Simulation summary

1. carbon-depositing step CHC* → CH* + C* on mixed hafnium/nitrogen-terminated HfN(100): harmonic transition-state theory on rev-vdW-DF2 (remark: this method missed its lab check on barriers; the program warned about an electronic state) log10(kf/s⁻¹) at 200 °C -15.2, log10(kf/s⁻¹) at 300 °C -10.3, log10(kf/s⁻¹) at 400 °C -6.9, log10 of the reverse rate constant in s⁻¹ at 300 °C, per site at unit coverages 4.0
2. reaction IrCp(CO)2* + H* → Ir(CO)2* + CpH* on Si-terminated IrSi(011) (axes b < a < c): harmonic transition-state theory on optB88-vdW//rev-vdW-DF2 (remark: the same calculation in rev-vdW-DF2 missed its lab check on barriers; the saddle is only one stage's, and another may be higher; DFT didn't follow the whole path; an earlier saddle may be higher) lg(kf/s⁻¹) at 200 °C, site-normalised, unit coverages 2.4, lg(kf/s⁻¹) at 300 °C, site-normalised, unit coverages 4.2, lg(kf/s⁻¹) at 400 °C, site-normalised, unit coverages 5.4, log10 of the reverse rate constant in s⁻¹ at 300 °C, per site at unit coverages -8.2
3. bond scission of adsorbed CH2OH that gives CHOH* and H* on iridium (111): harmonic transition-state theory on rev-vdW-DF2 (remark: this method missed its lab check on barriers) log10(kf/s⁻¹) at 200 °C 9.5, log10(kf/s⁻¹) at 300 °C 10.1, log10(kf/s⁻¹) at 400 °C 10.5, log10 of the reverse rate constant in s⁻¹ at 300 °C, per site at unit coverages 5.3
4. reaction RhCp(CO)2* → RhCp(CO)* + CO* on Rh(111) precovered with 5.1 O per nm², cell cross-section 1.57 nm^2: harmonic transition-state theory on optB88-vdW//rev-vdW-DF2 (remark: the same calculation in rev-vdW-DF2 missed its lab check on clean surfaces' barriers; the saddle has no imaginary mode on a rigid slab; may be too fast, as any rise to the separated fragments isn't counted) log10(kf/s⁻¹) at 200 °C 11.9, log10(kf/s⁻¹) at 300 °C 12.1, log10(kf/s⁻¹) at 400 °C 12.2, log₁₀ of the reaction probability per gas-surface collision at 300 °C, without blocking by the layer 0.0